{"formula": "KZn2InSe4", "sg": "No. 23", "xc": "DFT-r2SCAN", "average volume per atom [Å³ per atom]": 28.4}